Crystal  Space group  Case  Theory  Remark  Substitutional energy [eV]
ordered CuIn₀.₂₅Ga₀.₇₅O₂  P2/m  aluminum-for-gallium substitution (Al_Ga) (site 1 of 3), substitution level 1/6  rev-vdW-DF2  doubtful: it includes the strain energy of another functional's geometry  -2.9
ordered Ge₁.₅Si₁.₅N₄  Cc  antimony-for-germanium substitution (Sb_Ge) (site 2 of 3), substitution level 1/6  MACE-MPA-0+D3(BJ) (machine-learned potential)  -  2.9
CoO₂Pd delafossite  -  antimony-for-cobalt substitution (Sb_Co), substitution level 1/7  PBE  doubtful  1.1
CdZn₅O₆ (cadmium zinc oxide)  P3m1  silver-for-zinc substitution (Ag_Zn) (site 2 of 5), substitution level 1/20  optB88-vdW  doubtful: it includes the strain energy of another functional's geometry  3.8
ordered In₀.₆₂₅Al₀.₃₇₅P₀.₂₅Sb₀.₇₅  Pm  nitrogen-for-phosphorus substitution (N_P) (next to 3 Al and 1 In), substitution level 1/4  SevenNet-0 (machine-learned potential)  -  0.9
intermetallic LiPtGa₂  Fm3̄m  tin-for-gallium substitution (Sn_Ga), substitution level 1/16  MACE-MPA-0 (machine-learned potential)  -  0.7
half-Heusler yttrium platinum bismuthide  -  silver-for-bismuth substitution (Ag_Bi), substitution level 1/8  PBEsol  doubtful: it includes the strain energy of another functional's geometry  2.0
Ge₅Si₉  R3m  phosphorus-for-germanium substitution (P_Ge) (site 1 of 5), substitution level 1/15  AM05  doubtful: it includes the strain energy of another functional's geometry  0.4
ordered Sn₀.₂₅Si₀.₂₅Ge₀.₅  P3m1  aluminum-for-tin substitution (Al_Sn), substitution level 1/9  PBEsol  -  0.1
MnSb (manganese antimonide)  P6₃/mmc  nickel-for-manganese substitution (Ni_Mn), substitution level 1/16  PBE  doubtful: it includes the strain energy of another functional's geometry  -0.2
ordered W₀.₂₅Mo₀.₇₅S₁.₅Se₀.₅  Pmm2  bromine-for-selenium substitution (Br_Se), substitution level 1/4  r²SCAN+D3(BJ)  -  1.1
Ge₂SbScSe₅  -  tin-for-antimony substitution (Sn_Sb) in a sheet, substitution level 1/4  PBE  -  -0.2